DFT results

compound, symmetry, case, theory, remark, result
ZrTa5Mo6, Immm, "(001) surface, 13.6 Å film", DFT (PBEsol), -, density of states N(E) averaged over approximately EF ± 0.2 eV 0.903 states/eV per atom
ScInO3, R3, "substitutional cadmium impurity at the indium site (site 1 of 2), 1 in 8", SCAN+rVV10, -, total magnetic moment per cell 1 μB; max. atomic spin moment ms 0.121 μB
ordered Cs0.5Na0.5C, Pbcm, "substitutional nitrogen impurity at the carbon site (5-fold site), 1 in 16", vdW-DF-cx, doubtful: it includes the strain energy of another functional's geometry, substitution energy -0.81 eV
MgPd5Al4, P4/mmm, -, DFT (PBEsol), -, formation energy from the elements -0.88 eV atom⁻¹
In6P2As3Sb, Pmm2, -, DFT (r2SCAN), -, calculated band gap Eg 0.00 eV
PtNi4Cu4, I4/mmm, "(100) surface plane, 15.2 Å film", DFT (LDA), -, magnetic moment 0.11 μ_B/atom
TiSnPtS6, Cm, "freestanding sheet, 1 layer", hybrid DFT (HSE06), -, "calculated direct gap Eg,dir 1.779 eV; harmonic average of the effective mass of holes over crystal directions 0.390 m_e"
Zr6NO2, Pnnm, "(001) surface plane, 14.6 Å film", DFT (PBEsol), -, surface formation energy 1.91 J/m2